compound & system & theory & remark & result \\
\hline
Hf_Ti in TiSi(210) (Si/Ti-terminated, site depth 5.1 Å) & b < c < a setting & BEEF-vdW on rescaled rev-vdW-DF2 geometries & the same calculation in rev-vdW-DF2 missed its lab check on pure metals & substitution energy of Hf for Ti relative to bulk Hf and bulk Ti 0.11 eV \\
molybdenum replacing one titanium atom 1.0 Å below the silicon-terminated (021) face of C49-TiSi$_{2}$ & a shortest, c intermediate, b longest axis & r²SCAN+rVV10 on rescaled rev-vdW-DF2 geometries & the same calculation in rev-vdW-DF2 missed its lab check on pure metals; the real surface would probably be partly covered by its own adatoms & substitution energy of Mo for Ti relative to bulk Mo and bulk Ti 0.70 eV; segregation energy relative to the equivalent site 4.5 Å below the surface (negative if this site is favored) -0.37 eV \\